Simulation summary

Task: estimate the r2SCAN on HSE06 geometries result for Ru on Ti's site in tetragonal SrTiO3 [I4/mcm] (charge -1, spin 1/2, about C4h symmetry, nucleus: Ru with 6 O at 1.99 to 2.03 Å, part of the defect and with the most spin) (remark: not checked against measurements; some of the distortion may be the host's own).
Answer: quadrupole coupling eQVzz/h of ¹⁰¹Ru -141 MHz